First-principles data

a free-standing (010) film of 6 cation layers cut from polar orthorhombic (Pca21) Hf0.5Zr0.5O2, polar axis c, Hf and Zr in alternate planes, 2×1 cell, bare, doped with 2 La for Hf and 1 O vacancy per 53 Å² cell, dopants in the second cation layer
functional: r2SCAN on r2SCAN+rVV10 geometries
remark: the same calculation in r2SCAN+rVV10 missed its lab check; includes a move of the O vacancy to the surface; the doped film is only metastable with the dopants in the middle
dopant segregation energy (mid-film reference, negative when segregation is favored): -0.049 eV per La

freestanding ZrO2 membrane with (-111) faces and 6 cation layers, derived from the monoclinic P21/c polymorph, bare, outermost cation layer doped with 1 La on Zr and 1 F on O sites per 44 Å² cell
functional: one-shot HSE06 on r2SCAN+rVV10 orbitals and geometries
remark: the same calculation in r2SCAN+rVV10 missed its lab check
dopant segregation energy (mid-film reference, negative when segregation is favored): -2.465 eV per La